Computed values

With PET-OMat-S (machine-learned potential), we obtain for the (100) face of CaIr2SiGe in I4mm (8.2 Å thick film) a γ_surf of 1.58 J m⁻². Calculations on HfZn3AlGa2 in C2/m with r2SCAN yield a bulk modulus K of 88 GPa. Calculations on La4Fe4Si5Ge3 in Cm with SevenNet-0 (machine-learned potential) yield a formation energy from the elements of -0.67 eV atom⁻¹. Calculations on a substitutional barium impurity at the cesium site in CsRbZn2P2 in P-3m1 (sublattice concentration 1/4) with HSE06 (remark: doubtful: it includes the strain energy of another functional's geometry) yield a substitutional energy of -0.14 eV. With r²SCAN+rVV10, we obtain for the (100) face of Mg8Pd2Sn3 in Cmmm (4.3 Å thick film) an E_vac − EF of 3.60 eV. Calculations on a substitutional iron impurity at the rhodium site in V7Rh in Im-3m (sublattice concentration 1/4) with TM yield a D(E) averaged from about 0.4 eV below to about 0.4 eV above EF of 1.248 states/eV per atom. With PBEsol, we obtain for CoPt5Ni6 in Immm a V/N of 12.5 Å3/atom. With r²SCAN+SOC, we obtain for Ta2AgF12 in P-1 (remark: doubtful: it includes the strain energy of another functional's geometry) a formation energy from the elements of -3.03 eV atom⁻¹. Calculations on Ti3SiGe5 in C2 with r2SCAN yield a D(E) averaged from about 0.4 eV below to about 0.4 eV above EF of 0.414 states/eV per atom and a mixing enthalpy with respect to P6222 TiSi2 and P6222 TiGe2 of 11.79 meV atom⁻¹. Calculations on a free-standing 2D crystal of NiSeS in R-3m (layer number N = 1) with HSE06+D3(BJ) yield an E_vac − EF of 4.95 eV. With r2SCAN, we obtain for MgHfPtPd in F-43m a lattice parameter a of 6.472 angstrom, a calculated density of 12.36 g/cc, a mean nearest-neighbour (NN) spacing of 2.802 angstrom and a minimum nearest-neighbour distance of 2.802 angstrom. Calculations on the (110) surface of Sc3RuPt2 in P4/mmm (7.0 Å film) with PBEsol+DMFT yield a largest persistent d-electron local moment in the paramagnet of 0.103 μ_B, a largest unscreened (instantaneous) d-shell local moment of 1.443 μ_B and an effective mass enhancement of 1.036. Calculations on the (100) face of La2Rh2In in P4/mbm (7.6 Å thick film) with MS-B86bl yield an E_vac − EF of 1.98 eV. With PET-OMat-S (machine-learned potential), we obtain for FePdNi3 in P-1 an arithmetic mean of the Voigt and Reuss shear moduli of 75.26 GPa, an aggregate Young's modulus Y (VRH) of 197.5 GPa, a ν_VRH of 0.312, a longitudinal sound speed in the polycrystalline material of 5.424 km/s, a transverse sound velocity vt of the polycrystalline aggregate of 2.833 km/s and a θD^el of 412.4 K. Calculations on neutral antisite tellurium on the selenium sublattice (next to 3 Sb) in a sheet of BiSbTe2Se (20 atoms per supercell) with PBEsol (remark: doubtful) yield an E_vac − E_CBM of 4.45 eV. With r²SCAN+SOC, we obtain for a substitutional phosphorus impurity at the sulfur site (next to 2 Hf and 1 Sb) in a sheet of HfSbS4 (sublattice concentration 1/24) (remark: doubtful: it includes the strain energy of another functional's geometry) a substitutional energy of 2.22 eV. Calculations on Mg5Pt20Zn13Sn2 in P1 (dopants far apart) with HSE06 (remark: doubtful: it includes the strain energy of another functional's geometry) yield a defect pairing energy (negative when pairing is favourable) of 0.158 eV. Calculations on Ti4SiN2 in Cmcm with PBEsol yield a D(E) averaged from about 0.4 eV below to about 0.4 eV above EF of 0.504 states/eV per atom. Calculations on the (11-20) surface of Ru3RhPt2 in P3m1 (4.1 Å film) with r²SCAN+D3(BJ) yield an E_vac − EF of 4.79 eV. Calculations on Si3Ge2Sn in Cm with sX-LDA yield a theoretical smallest direct gap of 0.674 eV. Calculations on the (10-10) surface of KRhTe2 in P-3m1 (17.7 Å film) with HSE03+SOC yield a theoretical Eg of 0.37 eV. With HISS, we obtain for the (010) face of Co2Pt2Cu in Imm2 (3.6 Å thick film) a theoretical Eg of 0.00 eV. Calculations on a substitutional tantalum impurity at the molybdenum site in V7Mo in R-3m (sublattice concentration 1/4) with r2SCAN yield a D(E) averaged from about 0.4 eV below to about 0.4 eV above EF of 1.456 states/eV per atom. With BEEF-vdW, we obtain for a substitutional bismuth impurity at the copper site in delafossite ScCuO2 in R-3m (sublattice concentration 1/7) a total spin moment per cell of 2 μ_B.